Calculations on Niᵢ in monoclinic CoGe with r2SCAN yield a change in total magnetization of the cell upon insertion of one Ni atom of 2.11 Bohr magnetons.